First-principles data

formula  symmetry  system  method  calculated energy band gap [eV]
MoV11  Immm, orthorhombic  under uniaxial strain of +1.5% in the [010] direction  LDA  0.00